Simulation summary

r²SCAN predicts that a Ga atom (with a share of the trapped electrons; neighbours O at 1.85, 1.92 and 1.97 Å; nearest metal Zn at 2.44 Å; 1.44 Å from the defect) at an O vacancy with one H 2.4 Å away (charge -1; as H on metal; the missing O was bonded to 3 Ga; the metals nearest to the vacant site are Ga at 1.4 Å, Zn at 2.0 Å, Ga at 2.3 Å, Zn at 3.0 Å and Ga at 3.2 Å) in amorphous multicomponent oxide with In, Ga and Zn cations in a mole ratio of 1:2:1 (remark: such values missed their lab check; a learned potential made the glass; metals trap two of the electrons, and in HSE06 such forms are almost never as stable as charge +1) has a ⁷¹Ga quadrupolar coupling constant C_Q of -29.8 MHz and a quadrupolar asymmetry parameter η_Q of 0.31.

r²SCAN gives a Ga atom (bonded to 4 O at 1.85 to 1.89 Å) in glassy Ga2O3 (defect-free, quenched sample 6) (remark: such values missed their lab check; a learned potential made the glass) a ⁷¹Ga quadrupolar coupling constant C_Q of 18.4 MHz and a quadrupolar asymmetry parameter η_Q of 0.84.